Simulation summary

C₁₆H₁₇ClO₆ (space group C2) by r²SCAN+rVV10 -> energy above the convex hull 221 meV per atom, cohesive energy 4.87 eV per atom, crystal density 1.52 g/cm^3
Ir₂MnCa₂ (space group Immm) by DFT (r2SCAN) -> abs(CQ) for Mn 75.5 MHz, position of the highest-frequency peak in the manganese NQR spectrum 21.2 MHz
Y2RuCu (space group Fm-3m) by DFT (r2SCAN) -> Y 4d orbital occupancy per atom 2.1, occupied Y 4d band centre relative to EF -2.10 eV, Ru 4d orbital occupancy per atom 7.6, occupied Ru 4d band centre relative to EF -1.73 eV, Cu 3d orbital occupancy per atom 9.7, occupied Cu 3d band centre relative to EF -3.26 eV
beta-PtTi by DFT (r2SCAN) -> Ti 3d orbital occupancy per atom 2.8, occupied Ti 3d band centre relative to EF -2.65 eV, Pt 5d orbital occupancy per atom 8.9, occupied Pt 5d band centre relative to EF -4.24 eV